Computed values

Compound  Functional  Remark  Result
Si3Ge(112) [P-4m2] [diamond structure (110)] covered by ZnS(110) [F-43m]  r2SCAN+rVV10  -  separation work 1.97 J m-2; shortest interfacial contact distance 2.25 angstrom; interface dipole potential -0.349 eV
P63mc BeO(10-10) on C2/c CaGa4O7(100)  r2SCAN+rVV10  -  separation work 1.78 J m-2; shortest interfacial contact distance 1.61 angstrom; interface dipole potential 1.26 eV
P4132 Ta3Al2C(100) on P63mc CdS(11-20)  r2SCAN+rVV10  this method failed a lab check: work of separation  separation work 1.84 J m-2
CaWO4(101) [I4_1/a] covered by BiVO4(11-1) [C2/c], coincidence cell 2  r2SCAN+rVV10  -  separation work 1.48 J m-2; shortest interfacial contact distance 2.41 angstrom; interface dipole potential 0.639 eV
XeF2(110) [I4/mmm] covered by ScVO4(100) [I4_1/amd]  r2SCAN+rVV10  -  separation work 0.323 J m-2; shortest interfacial contact distance 2.30 angstrom; interface dipole potential 0.938 eV
CsPbBr3(110) [Pm-3m] covered by HfO2(110) [Fm-3m]  r2SCAN+rVV10  -  separation work 0.720 J m-2; shortest interfacial contact distance 2.55 angstrom; interface dipole potential -1.56 eV
Mo(110)–anti-anatase-structured Mo2N(101) interface  r2SCAN+rVV10  -  ideal work of separation (W_sep) 4.67 J m-2; adhesion energy W_ad (capped at twice the metal's surface energy) 4.67 J m-2; Young contact angle θ_Y 67.3 °; interfacial distance 1.44 angstrom
Li3P(0001) [P6_3/mmc] covered by W2C(101) [Pbcn]  r2SCAN+rVV10  this method failed a lab check: work of separation  separation work 2.16 J m-2
Mg2Sn(111) [Fm-3m] covered by MgF2(101) [P4_2/mnm]  r2SCAN+rVV10  -  separation work 0.554 J m-2; shortest interfacial contact distance 2.05 angstrom; interface dipole potential -0.675 eV
GaP(110) [F-43m] covered by ZnSe(110) [F-43m]  r2SCAN+rVV10  -  separation work 1.56 J m-2; shortest interfacial contact distance 2.30 angstrom; interface dipole potential -0.0756 eV
Fm-3m NbN(100) on I4/mmm MoSi2(001)  r2SCAN+rVV10  -  separation work 3.39 J m-2; shortest interfacial contact distance 1.79 angstrom; contact potential difference -1.37 eV
AlGa3N4(010) [Cm] [wurtzite (11-20)] covered by MgGeN2(010) [Pna2_1]  r2SCAN+rVV10  -  separation work 4.23 J m-2; shortest interfacial contact distance 1.89 angstrom; interface dipole potential -0.654 eV
NiAl(110)–Ti-terminated 312 MAX-structured Ti3SiC2(0001) interface  r2SCAN+rVV10  -  ideal work of separation (W_sep) 4.10 J m-2; adhesion energy W_ad (capped at twice the metal's surface energy) 4.00 J m-2; Young contact angle θ_Y 0 °; interfacial distance 2.30 angstrom
KH(100) [Fm-3m] covered by PtSb(10-10) [P6_3/mmc]  r2SCAN+rVV10  this method failed a lab check: work of separation  separation work 0.382 J m-2
HfB12(110) [Fm-3m] covered by BaNbO3(110) [Pm-3m]  r2SCAN+rVV10  -  separation work 2.71 J m-2; shortest interfacial contact distance 1.41 angstrom; contact potential difference -2.50 eV
Cr(110)–N-terminated TaN(11−21) (ε-TaN type) interface  r2SCAN+rVV10  -  ideal work of separation (W_sep) 3.66 J m-2; adhesion energy W_ad (capped at twice the metal's surface energy) 3.66 J m-2; Young contact angle θ_Y 80.4 °; interfacial distance 0.920 angstrom
VN(100) [Fm-3m] covered by Ag(100) [Fm-3m], coincidence cell 2  r2SCAN+rVV10  -  separation work 1.28 J m-2; shortest interfacial contact distance 2.46 angstrom; contact potential difference 0.581 eV
HfSe2(0001) [P-3m1] covered by GaP(111)B [F-43m]  r2SCAN+rVV10  -  separation work 0.456 J m-2; shortest interfacial contact distance 2.45 angstrom; interface dipole potential -0.163 eV
NdNbO4(110) [C2/c] covered by ZnO(10-10) [P6_3mc]  r2SCAN+rVV10  -  separation work 1.46 J m-2; shortest interfacial contact distance 1.95 angstrom; interface dipole potential 1.88 eV
PbSe(100) [Fm-3m] covered by LaBO3(101) [Pnma]  r2SCAN+rVV10  -  separation work 0.542 J m-2; shortest interfacial contact distance 2.36 angstrom; interface dipole potential -0.426 eV
Fd-3m HfMo2(100) on Fm-3m SrO(100)  r2SCAN+rVV10  this method failed a lab check: work of separation  separation work 2.18 J m-2
BeTe(110) [F-43m] covered by Ni3B(010) [Pnma]  r2SCAN+rVV10  this method failed a lab check: work of separation  separation work 2.28 J m-2
TiO2(101) [I4_1/amd] covered by BaNb2O6(010) [C222_1]  r2SCAN+rVV10  -  separation work 0.890 J m-2; shortest interfacial contact distance 1.92 angstrom; interface dipole potential -1.00 eV
LaGaO3(100) [Pnma] covered by SrRuO3(100) [Pnma]  r2SCAN+rVV10  this method failed a lab check: work of separation  separation work 3.28 J m-2